First-principles data

Task: estimate the DD-RSH-CAM result for copper incorporated on the niobium sublattice in zeta-niobium pentoxide.
Answer: distance from the Cu atom to its nearest neighbour, O (charge -3) 1.92 Å and displacement of the Cu atom from the lattice site (charge -3) 0.14 Å

Q: What does HSE06 give for Cu on Ta's site in ferroelectric LiTaO3 (R3c)?
A: The distance from the Cu atom to its nearest neighbour, O (charge +4) is 1.78 Å, the displacement of the Cu atom from the lattice site (charge +4) is 0.88 Å, the distance from the Cu atom to its nearest neighbour, O (charge +3) is 1.79 Å, the displacement of the Cu atom from the lattice site (charge +3) is 0.75 Å, the distance from the Cu atom to its nearest neighbour, O (charge +2) is 1.84 Å and the displacement of the Cu atom from the lattice site (charge +2) is 0.56 Å.